First-principles data

According to r2SCAN, Al2GaInN4 in P-42m, #111 (-1% biaxial strain in the (001) plane) has a strain normal to the (001) plane of 1.125 %. At the r2SCAN level, Au2Nb3 in I4/mmm, #139 (-1.2% biaxial strain in the (001) plane) shows a strain normal to the (001) plane of 1.238 %. According to r2SCAN, Mg5SSe4 in I4/mmm, #139 (-0.75% biaxial strain in the (001) plane) has a strain normal to the (001) plane of 0.452 %. At the r2SCAN level, FeCrV4 in P4/mmm, #123 (+2% biaxial strain in the (001) plane) shows a strain normal to the (001) plane of -1.432 %. According to r2SCAN, AuTi3 in P4/mmm, #123 (+1% biaxial strain in the (001) plane) has a strain normal to the (001) plane of -1.591 %. At the r2SCAN level, aluminum orthoniobate in I-4m2, #119 (+1% biaxial strain in the (001) plane) shows a strain normal to the (001) plane of -1.066 %. According to r2SCAN, SnSi7 in P-4m2, #115 (+1% biaxial strain in the (001) plane) has a strain normal to the (001) plane of -0.761 %. According to r2SCAN, ZnCdSe2 in P-4m2, #115 (+2% biaxial strain in the (001) plane) has a strain normal to the (001) plane of -2.643 %.